Simulation summary

MgLaSn (I4/mmm), neutral O interstitial, 30-atom cell, from the pure elements | r2SCAN | defect formation energy -5.03 eV
Pb3SnIn2Fe6 (Imm2) | PBEsol (remark: not the ground state) | K0 95 GPa
Pt4NiAu (P4/mmm), (101) surface, 10.7 Å film | r2SCAN | net spin moment 0.31 Bohr magnetons per atom
TaNb3 (Fmmm) | LDA | N(E) within ~0.4 eV of EF 1.419 states/eV per atom